1. Li6AuCu3 (space group No. 5): r2SCAN meta-GGA ΔH_f -0.12 eV/atom
2. PdPt2Ni2Ru (space group No. 99): r2SCAN meta-GGA (remark: doubtful) mean atomic volume 13.4 A^3/atom
3. IrCo5Ag2 (space group Amm2): r2SCAN meta-GGA magnetic moment per atom 1.35 μB per atom
4. La6Ca3BC2Ge3 (space group No. 12): DFT (PBEsol) ΔH_f -0.27 eV/atom
5. Ir3Co4Ni (space group P4mm): r2SCAN meta-GGA (remark: doubtful) ΔH_f 0.06 eV/atom
6. ordered Mg0.6Hg0.4S (space group No. 119): PET-MAD-S 1.6 (machine-learned potential) modulus of rigidity (Hill average) 17.71 GPa, Hill-averaged Young's modulus 48.11 GPa, C11 85.24 GPa, C12 34.49 GPa, C13 50.58 GPa, C33 68.22 GPa
7. PtSnTi2Te8 (space group No. 10): r2SCAN+D3(BJ) ΔH_f -0.49 eV/atom
8. Ta2VO6 (space group P42/mnm), -1% biaxial strain in the (100) plane: r2SCANh (remark: not the ground state) largest on-site spin moment 2.491 μB